An O atom (bonded to 3 Ga; 3.11 Å from the defect) at interstitial H (charge -1; as a hydroxyl; nearest metals Ga at 2.3 Å, Ga at 2.5 Å, Ga at 2.6 Å, Zn at 2.7 Å and Ga at 2.9 Å) in a-Ga-Zn-O (cation ratio Ga:Zn = 5:1) was studied in r2SCAN (remark: not checked against measurements; a learned potential made the glass; metals trap two of the electrons; without the cell's charged background, about 0.2 eV higher per unit of positive charge; with the core hole its sign may differ), where its initial-state ΔBE(O 1s) vs. the O mean in the defect-free film equals 0.24 eV and its ΔEB(O 1s, initial state) with respect to the same site in the defect-free cell equals 0.46 eV.
An O atom (bonded to 2 In and 2 Ga; 3.91 Å from the defect) at an O vacancy holding two H (charge +2; as one H on metal and a hydroxyl; the missing O was bonded to 4 In; nearest metals In at 2.1 Å, In at 2.2 Å, In at 2.5 Å, In at 2.6 Å and Ga at 3.6 Å) in amorphous In-Ga oxide (In:Ga = 2:1) was studied in r2SCAN (remark: not checked against measurements; a learned potential made the glass; without the cell's charged background, about 0.2 eV higher per unit of positive charge; with the core hole its sign may differ), where its initial-state ΔBE(O 1s) vs. the O mean in the defect-free film equals 0.69 eV and its ΔEB(O 1s, initial state) with respect to the same site in the defect-free cell equals 0.20 eV.
An O atom (bonded to 1 In and 3 Zn; 1.79 Å from the defect) at an O vacancy (charge +2; the missing O was bonded to 1 In and 3 Zn; nearest metals Zn at 1.6 Å, Zn at 2.2 Å, Zn at 2.2 Å, In at 3.2 Å and In at 3.3 Å) in a-In-Zn-O (cation ratio In:Zn = 1:2) was studied in r2SCAN (remark: not checked against measurements; a learned potential made the glass; includes a lasting rearrangement of the glass; without the cell's charged background, about 0.2 eV higher per unit of positive charge; with the core hole its sign may differ), where its initial-state ΔBE(O 1s) vs. the O mean in the defect-free film equals 0.40 eV and its ΔEB(O 1s, initial state) with respect to the same site in the defect-free cell equals 0.44 eV.
An O atom (bonded to 3 In and 1 Ga; 3.06 Å from the defect) at interstitial H (charge -1; as H on metal; nearest metals Ga at 1.7 Å, In at 1.9 Å, Ga at 3.1 Å, Ga at 3.2 Å and In at 3.2 Å) in a-In-Ga-O (cation ratio In:Ga = 1:2) was studied in r2SCAN (remark: not checked against measurements; a learned potential made the glass; usually not the lowest form at this charge; includes a lasting rearrangement of the glass; without the cell's charged background, about 0.2 eV higher per unit of positive charge; with the core hole its sign may differ), where its initial-state ΔBE(O 1s) vs. the O mean in the defect-free film equals 0.35 eV and its ΔEB(O 1s, initial state) with respect to the same site in the defect-free cell equals -0.09 eV.
An O atom (bonded to 1 Ga and 3 Zn; 2.79 Å from the defect) at an O vacancy with one H 4.4 Å away (charge +1; as H on metal; the missing O was bonded to 2 Ga and 1 Zn; the metals nearest to the vacant site are Ga at 1.8 Å, Ga at 2.0 Å, Zn at 2.7 Å, Zn at 2.9 Å and Zn at 3.2 Å) in amorphous InGaZnO4 (cooled at 3 K/ps) was studied in r2SCAN (remark: not checked against measurements; a learned potential made the glass; without the cell's charged background, about 0.2 eV higher per unit of positive charge; with the core hole its sign may differ), where its initial-state ΔBE(O 1s) vs. the O mean in the defect-free film equals -0.02 eV and its ΔEB(O 1s, initial state) with respect to the same site in the defect-free cell equals -0.33 eV.
An O atom (bonded to 2 Ga and 2 Zn; 3.81 Å from the defect) at interstitial H (charge -1; as a hydroxyl; nearest metals Zn at 2.3 Å, Zn at 2.4 Å, Ga at 2.6 Å, Zn at 2.8 Å and Ga at 3.1 Å) in amorphous In-Ga-Zn oxide (In:Ga:Zn = 1:2:1) was studied in r2SCAN (remark: not checked against measurements; a learned potential made the glass; metals trap two of the electrons, and in HSE06 such forms are almost never as stable as charge +1; without the cell's charged background, about 0.2 eV higher per unit of positive charge; with the core hole its sign may differ), where its initial-state ΔBE(O 1s) vs. the O mean in the defect-free film equals 0.30 eV and its ΔEB(O 1s, initial state) with respect to the same site in the defect-free cell equals 0.02 eV.
Within r2SCAN, an O atom (bonded to 3 In and 1 Ga; 2.76 Å from the defect) at an O vacancy (charge +2; the missing O was bonded to 1 In, 1 Ga and 1 Zn; nearest metals Zn at 1.8 Å, Ga at 2.0 Å, In at 2.6 Å, In at 3.3 Å and In at 3.4 Å) in amorphous In-Ga-Zn-O (In:Ga:Zn = 3:1:2) (remark: not checked against measurements; a learned potential made the glass; the structure isn't a minimum in HSE06; without the cell's charged background, about 0.2 eV higher per unit of positive charge; with the core hole its sign may differ) is found to have an initial-state ΔBE(O 1s) vs. the O mean in the defect-free film of 0.86 eV and a ΔEB(O 1s, initial state) with respect to the same site in the defect-free cell of 0.16 eV.
An O atom (bonded to 2 Ga and 1 Zn; 3.41 Å from the defect) at interstitial H (charge +1; as a hydroxyl; nearest metals Ga at 2.4 Å, Zn at 2.6 Å, Zn at 2.9 Å, Ga at 3.2 Å and Zn at 3.2 Å) in a-Ga-Zn-O (cation ratio Ga:Zn = 1:1) was studied in r2SCAN (remark: not checked against measurements; a learned potential made the glass; includes a lasting rearrangement of the glass; without the cell's charged background, about 0.2 eV higher per unit of positive charge; with the core hole its sign may differ), where its initial-state ΔBE(O 1s) vs. the O mean in the defect-free film equals 0.29 eV and its ΔEB(O 1s, initial state) with respect to the same site in the defect-free cell equals 0.38 eV.
An O atom (bonded to 3 In and 1 Zn; 3.12 Å from the defect) at interstitial H (charge -1; as a hydroxyl; nearest metals In at 2.6 Å, In at 2.7 Å, In at 2.7 Å, In at 3.0 Å and In at 3.1 Å) in a-In-Zn-O (cation ratio In:Zn = 5:1) was studied in r2SCAN (remark: not checked against measurements; a learned potential made the glass; it may ionize in a larger cell; metals trap two of the electrons, and in HSE06 such forms are almost never as stable as charge +1; includes a lasting rearrangement of the glass; without the cell's charged background, about 0.2 eV higher per unit of positive charge; with the core hole its sign may differ), where its initial-state ΔBE(O 1s) vs. the O mean in the defect-free film equals 0.40 eV and its ΔEB(O 1s, initial state) with respect to the same site in the defect-free cell equals 0.25 eV.
Within r2SCAN, an O atom (bonded to 2 In and 2 Ga; to 1 In and 3 Ga without the defect; 3.01 Å from the defect) at interstitial H (charge -1; as a hydroxyl; nearest metals Ga at 2.5 Å, In at 2.6 Å, In at 2.6 Å, Ga at 2.6 Å and In at 3.1 Å) in amorphous In-Ga-Zn-O (In:Ga:Zn = 3:1:1) (remark: not checked against measurements; a learned potential made the glass; metals trap two of the electrons, and in HSE06 such forms are almost never as stable as charge +1; without the cell's charged background, about 0.2 eV higher per unit of positive charge; with the core hole its sign may differ) is found to have an initial-state ΔBE(O 1s) vs. the O mean in the defect-free film of 0.36 eV and a ΔEB(O 1s, initial state) with respect to the same site in the defect-free cell of 0.50 eV.
Within r2SCAN, an O atom (bonded to 3 In; 3.38 Å from the defect) at an O vacancy holding two H (charge +2; as one H on metal and a hydroxyl; the missing O was bonded to 2 In and 2 Ga; nearest metals Ga at 1.8 Å, In at 2.4 Å, Ga at 2.4 Å, In at 2.4 Å and Ga at 3.4 Å) in amorphous In-Ga oxide (In:Ga = 3:1) (remark: not checked against measurements; a learned potential made the glass; without the cell's charged background, about 0.2 eV higher per unit of positive charge; with the core hole its sign may differ) is found to have an initial-state ΔBE(O 1s) vs. the O mean in the defect-free film of 0.17 eV and a ΔEB(O 1s, initial state) with respect to the same site in the defect-free cell of 0.11 eV.
An O atom (bonded to 3 In and 1 Zn; 3.45 Å from the defect) at an O vacancy holding two H (charge +2; as one H on metal and a hydroxyl; the missing O was bonded to 2 In and 1 Ga; nearest metals Ga at 1.8 Å, In at 2.0 Å, In at 2.3 Å, In at 3.2 Å and In at 3.5 Å) in amorphous In-Ga-Zn-O (In:Ga:Zn = 10:1:1) was studied in r2SCAN (remark: not checked against measurements; a learned potential made the glass; without the cell's charged background, about 0.2 eV higher per unit of positive charge; with the core hole its sign may differ), where its initial-state ΔBE(O 1s) vs. the O mean in the defect-free film equals 0.25 eV and its ΔEB(O 1s, initial state) with respect to the same site in the defect-free cell equals 0.22 eV.
Within r2SCAN, an O atom (bonded to 1 In, 2 Ga and 1 Zn; 2.83 Å from the defect) at an O vacancy (charge +2; the missing O was bonded to 2 Ga and 1 Zn; nearest metals Ga at 2.1 Å, Ga at 2.4 Å, Ga at 2.8 Å, Ga at 3.0 Å and Zn at 3.2 Å) in amorphous In-Ga-Zn-O (In:Ga:Zn = 1:4:1) (remark: not checked against measurements; a learned potential made the glass; without the cell's charged background, about 0.2 eV higher per unit of positive charge; with the core hole its sign may differ) is found to have an initial-state ΔBE(O 1s) vs. the O mean in the defect-free film of 1.09 eV and a ΔEB(O 1s, initial state) with respect to the same site in the defect-free cell of 0.07 eV.
An O atom (bonded to 4 In; 3.95 Å from the defect) at an O vacancy (charge 0; the missing O was bonded to 2 In and 1 Zn; nearest metals In at 1.5 Å, In at 1.9 Å, Zn at 2.1 Å, Zn at 3.6 Å and In at 3.6 Å) in amorphous In-Zn oxide (In:Zn = 2:1) was studied in r2SCAN (remark: not checked against measurements; a learned potential made the glass; includes a lasting rearrangement of the glass; with the core hole its sign may differ), where its initial-state ΔBE(O 1s) vs. the O mean in the defect-free film equals 0.42 eV and its ΔEB(O 1s, initial state) with respect to the same site in the defect-free cell equals 0.02 eV.
An O atom (bonded to 1 In and 2 Ga; 3.34 Å from the defect) at an O vacancy holding one H (charge -1; as H on metal; the missing O was bonded to 2 In and 2 Zn; nearest metals In at 1.7 Å, In at 2.1 Å, Zn at 2.3 Å, Zn at 2.3 Å and In at 3.2 Å) in amorphous In-Ga-Zn-O (In:Ga:Zn = 4:2:3) was studied in r2SCAN (remark: not checked against measurements; a learned potential made the glass; metals trap two of the electrons, and in HSE06 such forms are almost never as stable as charge +1; without the cell's charged background, about 0.2 eV higher per unit of positive charge; with the core hole its sign may differ), where its initial-state ΔBE(O 1s) vs. the O mean in the defect-free film equals 0.25 eV and its ΔEB(O 1s, initial state) with respect to the same site in the defect-free cell equals 0.03 eV.
An O atom (bonded to 4 In; 2.71 Å from the defect) at an O vacancy (charge +2; the missing O was bonded to 4 In; nearest metals In at 2.2 Å, In at 2.5 Å, In at 2.5 Å, In at 2.6 Å and In at 3.1 Å) in amorphous In-Ga-Zn-O (In:Ga:Zn = 4:1:1) was studied in r2SCAN (remark: not checked against measurements; a learned potential made the glass; without the cell's charged background, about 0.2 eV higher per unit of positive charge; with the core hole its sign may differ), where its initial-state ΔBE(O 1s) vs. the O mean in the defect-free film equals 0.57 eV and its ΔEB(O 1s, initial state) with respect to the same site in the defect-free cell equals 0.57 eV.
An O atom (bonded to 3 Zn; to 1 Ga and 3 Zn without the defect; 3.71 Å from the defect) at interstitial H (charge +1; as a hydroxyl; nearest metals Zn at 2.6 Å, Zn at 2.6 Å, Zn at 2.7 Å, Zn at 3.1 Å and Ga at 3.4 Å) in amorphous Ga-Zn oxide (Ga:Zn = 1:5) was studied in r2SCAN (remark: not checked against measurements; a learned potential made the glass; includes a lasting rearrangement of the glass; without the cell's charged background, about 0.2 eV higher per unit of positive charge; with the core hole its sign may differ), where its initial-state ΔBE(O 1s) vs. the O mean in the defect-free film equals -0.67 eV and its ΔEB(O 1s, initial state) with respect to the same site in the defect-free cell equals -0.93 eV.
An O atom (bonded to 3 Ga; 3.12 Å from the defect) at interstitial H (charge +1; as a hydroxyl; nearest metals Ga at 2.5 Å, Ga at 2.5 Å, Ga at 2.7 Å, Ga at 2.9 Å and Ga at 3.1 Å) in a-Ga2O3 was studied in r2SCAN (remark: not checked against measurements; a learned potential made the glass; without the cell's charged background, about 0.2 eV higher per unit of positive charge; with the core hole its sign may differ), where its initial-state ΔBE(O 1s) vs. the O mean in the defect-free film equals 0.38 eV and its ΔEB(O 1s, initial state) with respect to the same site in the defect-free cell equals 0.13 eV.
Within r2SCAN, an O atom (neighbours Ga at 1.83 Å (which has 4 O), Ga at 1.88 Å (5 O), Ga at 1.91 Å (4 O); 3.2 Å from the defect) at an O vacancy (charge 0; the missing O was bonded to 2 Ga and 1 Zn; nearest metals Ga at 1.5 Å, Ga at 1.6 Å, Zn at 3.3 Å, Ga at 3.3 Å and Ga at 3.5 Å) in amorphous Ga-Zn oxide (Ga:Zn = 2:1) (remark: not checked against measurements; a learned potential made the glass; with the core hole its sign may differ) is found to have an initial-state ΔBE(O 1s) vs. the O mean in the defect-free film of -0.24 eV and a ΔEB(O 1s, initial state) with respect to the same site in the defect-free cell of -0.46 eV.